Computed values

compound; space group; method; result
monoclinic scandium rhodium silicide Sc3RhSi3; C2/m; DFT-r2SCAN; formation energy -1.0 eV/atom
Rb2Sn(CO3)2; R-3m; DFT-HSE06; calculated band gap 4.0 eV
orthorhombic rubidium metaarsenite; Pbcm; DD-r²SCANH with spin-orbit coupling; calculated band gap 6.7 eV
orthorhombic manganese nickel arsenide MnNiAs; Cmc21; DFT-r2SCAN; "largest atomic moment 3.99 μB; magnetisation 1.11 T; size of the spin polarisation at Fermi level 78 %; lead of parallel spins over the best other order 26 meV per magnetic atom"